Calculated properties

1. (1 0 1) tetragonal MnFe2Al3 surface [P4/mmm], 10.8 Å thick film: rev-vdW-DF2 work function 4.3 eV